Task: estimate the PW91 result for Cu3Au-type Pt3Zn (remark: doubtful).
Answer: average electron speed at the Fermi level 4.073 10⁵ m/s

Task: estimate the DFT (PBEsol) result for tetragonal FePtGa2 [P4/mmm].
Answer: average electron speed at the Fermi level 4.789 10⁵ m/s, shear modulus (VRH average) 55.16 GPa, C11 239.5 GPa, C12 196.0 GPa, C13 174.1 GPa and C33 276.2 GPa

Task: estimate the PBE+D3(BJ) result for trigonal InPN2 [P3m1] (remark: doubtful).
Answer: average electron speed at the Fermi level 4.843 10⁵ m/s

Q: What does DFT (PBEsol) give for orthorhombic MnCoPdNi [Pmm2]?
A: The average electron speed at the Fermi level is 2.664 10⁵ m/s, the spin polarisation near the Fermi level is -41.17 %, the shear modulus (VRH average) is 83.24 GPa, the polycrystalline Young's modulus (Hill) is 217.6 GPa, the largest on-site spin moment is 3.352 Bohr magnetons and the Poisson's ratio ν_H in the Hill approximation is 0.307.

Task: estimate the DFT (PBE) result for epsilon-TiH2 [I4/mmm] (remark: doubtful).
Answer: average electron speed at the Fermi level 2.430 10⁵ m/s

Task: estimate the vdW-DF-C09 result for α-NiS [P63/mmc] (remark: doubtful).
Answer: average electron speed at the Fermi level 3.433 10⁵ m/s

Q: What does DFT (PBE) give for NiAg [P-6m2]?
A: The average electron speed at the Fermi level is 2.866 10⁵ m/s and the largest on-site spin moment is 0.233 Bohr magnetons.

Task: estimate the LDA (VWN) result for rhombohedral ZrCl [R-3m].
Answer: average electron speed at the Fermi level 2.379 10⁵ m/s

Task: estimate the DFT (PBEsol) result for orthorhombic VTiSi2 [Cmmm].
Answer: average electron speed at the Fermi level 3.287 10⁵ m/s